Computed values

When the tetragonal La5RuTe4(001) surface in I4/m, No. 87 (6.4 Å thick film) is calculated with HSE06, the work function is 3.04 eV.
We ran rMS-RPBEl on the (11-20) surface of SrMgAu2Zn2 in P-3m1 (4.5 Å film) and found that its work function is 3.58 eV.
We ran PBEsol on the tetragonal TaCo4Al5(101) surface in P4/mmm, No. 123 (11.1 Å thick film) and found that its work function is 4.15 eV.
When the trigonal In2CuAu3Sn3(11-20) surface in P3m1, No. 156 (4.6 Å thick film) is calculated with PBEsol, the work function is 4.36 eV.
We ran r2SCAN on the tetragonal Co3Pd(100) surface in I4/mmm, No. 139 (7.2 Å thick film) and found that its work function is 4.54 eV.
We ran HSE06 on the rhombohedral Y2PTe(11-20) surface in R-3m, No. 166 (8.1 Å thick film) and found that its work function is 3.16 eV.
When the tetragonal ScSbSe(110) surface in P4/nmm, No. 129 (8.0 Å thick film) is calculated with SCAN+rVV10, the work function is 3.96 eV.
When the rhombohedral CuS2(10-10) surface in R-3m, No. 166 (8.4 Å thick film) is calculated with HSE06 (remark: doubtful: the cells may differ in a second way, such as a distortion that only some of them made, so their differences needn't come from the stated change), the work function is 5.70 eV.
We ran HISS on the tetragonal CaPdCuGa2(100) surface in I-4m2, No. 119 (4.2 Å thick film) and found that its work function is 3.81 eV.
When the tetragonal La2BiTe(001) surface in I4_1/amd, No. 141 (9.7 Å thick film) is calculated with PBEsol (remark: doubtful), the work function is 3.19 eV.
When the trigonal Mg2YAs2(0001) surface in P-3m1, No. 164 (13.7 Å thick film) is calculated with HSEsol, the work function is 2.14 eV.
We ran optB88-vdW on the (001) surface of Pt2AuAg8 in C2/m (18.3 Å film) and found that its work function is 4.79 eV.
We ran rev-vdW-DF2 on a (110)-oriented slab of ScHf3Pt2 (thickness ≈ 8 Å, indices referred to the ordered cell, Y substituted for the outermost Sc) and found that its work function is 3.28 eV.
We ran HSE06 on the orthorhombic TaW2Mo(010) surface in Imm2, No. 44 (11.2 Å thick film) and found that its work function is 4.81 eV.
When the (110) surface of Y2IrIn in P4/mmm (12.1 Å film) is calculated with optB88-vdW, the work function is 3.09 eV.
When the tetragonal AuAl8(110) surface in I4/mmm, No. 139 (12.0 Å thick film) is calculated with HSE06, the work function is 4.49 eV.
When the tetragonal Ag3Te2(001) surface in P-42_1m, No. 113 (10.2 Å thick film) is calculated with r2SCAN+SOC, the work function is 5.19 eV.
When a (010)-oriented slab of Co2Pt2NiAl (thickness ≈ 7 Å, indices referred to the ordered cell, Ru substituted for the outermost Al) is calculated with r2SCAN (remark: doubtful), the work function is 4.86 eV.
We ran PBEsol on the monoclinic AgTeSe4(010) surface in P2/c, No. 13 (7.9 Å thick film) and found that its work function is 5.58 eV.
When a (10-11)-oriented slab of HfB2 (approx. thickness 15 Å, Zr instead of the outermost Hf) is calculated with PBEsol, the work function is 4.12 eV.
When a (101)-oriented slab of La3Ta2N6 (approx. thickness 12 Å, Cr instead of the outermost Ta) is calculated with r2SCAN, the work function is 3.21 eV.
When the tetragonal Sc4TiSb5(001) surface in I4/mmm, No. 139 (14.4 Å thick film) is calculated with r2SCAN, the work function is 4.19 eV.
We ran WC on the (001) surface of WPd4 in I4/m (7.6 Å film) and found that its work function is 4.82 eV.
When the (100) surface of LaScRhSi2 in I-4m2 (4.2 Å film) is calculated with HSE06, the work function is 2.60 eV.
When a 2D form of monoclinic Zr2TiSnTe8 in P2/m, No. 10 (N = 2 layers) is calculated with HSE06+D3(BJ), the work function is 5.34 eV.
We ran v2-sregTM on a (001)-oriented slab of ScTi3 (~9 Å thick ({0001} of the parent hexagonal lattice)) and found that its work function is 4.19 eV.
When a (100)-oriented slab of WIr3 (t_film ≈ 9 Å, surface ∥ parent {0001}_hex, Co replacing the outermost Ir) is calculated with PBEsol, the work function is 4.91 eV.
When a (010)-oriented slab of IrTe5 (with a thickness of about 8 Å) is calculated with v2-sregTM, the work function is 4.82 eV.
When the orthorhombic Nb2AsP(010) surface in Imm2, No. 44 (5.1 Å thick film) is calculated with r2SCAN, the work function is 4.61 eV.
We ran LDA on the tetragonal WPtNi2(100) surface in I-4m2, No. 119 (7.3 Å thick film) and found that its work function is 5.44 eV.
When the tetragonal RuAl8(110) surface in I4/mmm, No. 139 (11.9 Å thick film) is calculated with r2SCAN, the work function is 4.63 eV.
We ran r2SCAN+D3(BJ) on a 2D form of monoclinic Zr4TaS10 in C2/m, No. 12 (N = 2 layers) and found that its work function is 5.38 eV.